DFT results

compound  symmetry  functional  result
La6InPb3  Pmm2  PET-MAD-S 1.6 (machine-learned potential)  volume 33.7 Å³/atom
titanium vanadium silicide TiV2Si6  C222  DFT-HSE06  calculated band gap 0.00 eV